compound & symmetry & case & measured & functional & remark & result \\
\hline
Al8SiCN4S2 & Amm2 & -1.5% axial strain in the [100] direction & - & r2SCAN meta-GGA & - & density of states within about 0.4 eV of the Fermi level 0.112 states/eV per atom; energy relative to the unstrained cell 2.074 meV/atom; uniaxial stress, positive in tension -3.064 GPa \\
Pb3CdSnTe5 & R-3m & R3m-type order, 14% pairs of dissimilar atoms & - & r2SCAN meta-GGA & - & density 7.519 g/cm³; mean distance to the nearest neighbour 3.187 Å; lattice constant a 4.538 Å; lattice constant c 110.8 Å \\
Mo2VReS8 & Imm2 & - & - & rev-vdW-DF2 & - & hole mass (harmonic mean over directions) 0.887 m_e \\
PbAg2SnS4 & I222 & - & - & HSE06 hybrid DFT & - & calculated smallest direct gap 1.646 eV \\
ZrIrCuAl & F-43m & - & - & HLE17 & - & reflectance at 589 nm 52.00 %; refractive index at 589 nm 4.000; extinction coefficient at 589 nm 2.887; refractive index at 193 nm 1.320; extinction coefficient at 193 nm 2.538 \\
V6SnPb & Pm-3 & on the lattice of V6AlSn & - & SevenNet-0 (machine-learned potential) & - & bulk modulus 190 GPa \\
IrN & F-43m & - & - & DFT (PBEsol) & - & density of states within about 0.2 eV of the Fermi level 0.597 states/eV per atom; mean Fermi velocity 5.745 10⁵ m/s \\
V2CrSi6 & C222 & - & - & AM05 & - & density of states within about 0.2 eV of the Fermi level 0.575 states/eV per atom \\
PtCuAl & Imma & at 10 gigapascals & - & DFT (PBEsol) & - & volume 12.6 Å³ per atom \\
ZrSnPtS6 & P3m1 & - & - & HSE06 hybrid DFT & doubtful: it includes the strain energy of another functional's geometry & energy of formation -0.84 eV per atom \\
Y2CoNi4Si3 & P-4m2 & -2% axial strain in the [100] direction & - & SOGGA & - & density of states within about 0.2 eV of the Fermi level 0.827 states/eV per atom; spin polarisation near the Fermi level -21.17 %; largest spin moment on one atom 1.441 μB; energy relative to the unstrained cell 2.711 meV/atom; uniaxial stress, positive in tension -2.563 GPa \\
CrBiO3 & Pm-3m & in the unit cell of TiBiO3 & unstrained CrBiO3 (C2/c): saturation moment per atom = 0.01 μB (in a saturating field, approximate weak net moment of antiferromagnet, below 120 K) & r2SCAN meta-GGA & - & net moment 0.60 μB per atom \\
CsAcTe2 & P6_3/mmc & - & - & DFT (PBEsol) & - & elastic constant C33 39.79 GPa; elastic constant C44 15.55 GPa; Poisson's ratio (Hill average) 0.274; longitudinal speed of sound in a polycrystal 2.718 km/s; transverse speed of sound in a polycrystal 1.517 km/s; elastic Debye temperature 142.1 K \\
Pt4AuZn3 & I4/mmm & - & - & rev-vdW-DF2 & doubtful: it includes the strain energy of another functional's geometry & energy of formation -0.40 eV per atom \\
GaVO4 & Pnc2 & - & - & DFT-LDA & - & hole mass (harmonic mean over directions) 2.724 m_e \\
PtS2 & Pnnm & on the lattice of NiS2 & - & r2SCAN meta-GGA & - & density of states within about 0.2 eV of the Fermi level 0.575 states/eV per atom \\
HgSnF6 & R-3 & - & - & DFT (PBEsol) & - & density 5.808 g/cm³; mean distance to the nearest neighbour 2.022 Å; lattice constant a 5.334 Å; lattice constant c 15.09 Å; mean distance from the Sn site to its 6 nearest neighbours 1.982 Å \\
Sr2CdSb2 & Cmc2_1 & - & - & DFT (PBEsol) & - & density 5.399 g/cm³; mean distance to the nearest neighbour 3.037 Å; lattice constant a 4.740 Å; lattice constant b 17.72 Å; lattice constant c 7.779 Å; mean distance from the Cd site to its 4 nearest neighbours 2.919 Å \\
Cs3OsO4 & I4/mmm & - & - & r2SCAN meta-GGA & - & density of states within about 0.2 eV of the Fermi level 0.659 states/eV per atom; spin polarisation near the Fermi level 100 %; largest spin moment on one atom 0.668 μB \\
BaMgAsH & P4/nmm & - & - & r2SCAN meta-GGA & - & hole mass (harmonic mean over directions) 0.630 m_e; shear modulus (Hill average) 27.31 GPa; Young's modulus (Hill average) 66.58 GPa; elastic constant C11 96.79 GPa; elastic constant C12 12.37 GPa \\
Co4AgRu5 & P4/mmm & - & - & PET-OMat-S (machine-learned potential) & - & elastic constant C44 126.7 GPa; Poisson's ratio (Hill average) 0.301; longitudinal speed of sound in a polycrystal 5.552 km/s; transverse speed of sound in a polycrystal 2.961 km/s; elastic Debye temperature 419.9 K \\
Si3Mo2C2N3 & R3m & at 16 GPa & - & PET-OMat-S (machine-learned potential) & - & volume 8.5 Å³ per atom \\
NaLiAuF6 & P-31c & - & - & r2SCAN meta-GGA & - & energy of formation -1.97 eV per atom \\
YSc2InN & P4/mmm & biaxially strained by +1.5% in the (100) plane & - & r2SCAN meta-GGA & - & lattice constant c 4.820 Å; density 5.173 g/cm³; mean distance to the nearest neighbour 2.475 Å; shortest distance from In to its first shell of neighbours 3.201 Å; longest distance from In to its first shell of neighbours 3.324 Å; strain normal to the (100) plane -0.811 % \\